Computed values

r²SCAN predicts that the (0001) surface of Pt8Ag (space group P-31m) (13.6 Å thick film) has a specific surface energy of 1.58 J m-2.

PET-OMat-S (machine-learned potential) gives the (010) surface of Ta2Ti3C5 (space group Immm) (6.5 Å film) a specific surface energy of 1.54 J m-2.

PET-OMAD-S (machine-learned potential) predicts that the (11-20) surface of LaPdAs (space group P63/mmc) (4.4 Å film) has a specific surface energy of 1.11 J m-2.

r²SCAN gives the (001) surface of Y4ScAs5 (space group I4/m) (8.5 Å film) a specific surface energy of 0.73 J m-2.

r²SCAN+rVV10 predicts that the (11-20) surface of SrRuFeO6 (space group P312) (7.6 Å thick film) has a specific surface energy of 0.87 J m-2.

PET-MAD-S 1.6 (machine-learned potential) predicts that the (110) surface of Hf5Se4 (space group I4/m) (21.9 Å thick film) has a specific surface energy of 0.71 J m-2.

PET-OMat-S (machine-learned potential) predicts that the (11-20) surface of CoPd (space group P-6m2) (5.3 Å film) has a specific surface energy of 1.74 J m-2.

r²SCAN+SOC gives the (11-20) surface of Mg3Au2Ag2 (space group R-3m) (9.2 Å thick film) (remark: doubtful: it includes the strain energy of another functional's geometry) a specific surface energy of 0.95 J m-2.